First-principles data

compound & system & method & remark & result \\
\hline
LaErO$_{3}$ in the ilmenite (FeTiO3-type) structure & R$\bar{3}$, cell relaxed at zero pressure & r²SCAN+rVV10 & not checked against measurements; the ilmenite-type cell's phonons weren't tested & mean La–X distance (X = bonded atom) 2.427 Å; effective coordination number of La 5.8; mean Er–X distance (X = bonded atom) 2.257 Å; effective coordination number of Er 5.9 \\
Ruddlesden-Popper Sr$_{3}$Ti$_{2}$O$_{7}$ with 1 Sr replaced by La and 1 Ti replaced by Al per 2 formula units & lowest arrangement found, stress-free, space group Amm2 & r²SCAN+rVV10 & not checked against measurements & mean La–X distance (X = bonded atom) 2.594 Å; shortest bond distance involving lanthanum 2.385 Å; effective coordination number of La 8.4; greatest distance of any La atom from its ideal site 0.02 Å; mean Sr–X distance (X = bonded atom) 2.679 Å; shortest bond distance involving strontium 2.446 Å \\
La-doped rutile TiO$_{2}$ with 4 La replacing Ti and 2 O vacancies per 8 formula units & lowest arrangement found, stress-free, space group Cc & r²SCAN+rVV10 & not checked against measurements; the rutile cell is probably only metastable; the rutile cell is partly reconstructed & mean La–X distance (X = bonded atom) 2.432 Å; shortest bond distance involving lanthanum 2.266 Å; effective coordination number of La 6; greatest distance of any La atom from its ideal site 0.70 Å; mean Ti–X distance (X = bonded atom) 1.893 Å; shortest bond distance involving titanium 1.769 Å \\